Computed values

Calculations on rock-salt HfC [Fm-3m] (-1% uniaxial strain along [001]) with GGA-PBE yield a cell volume per atom of 13 Å^3/atom.